First-principles data

According to vdW-DF-cx, Nb2Mg2O7 (C2/m) has a directional harmonic mean hole mass ⟨1/mh*⟩⁻¹ of 1.532 mₑ.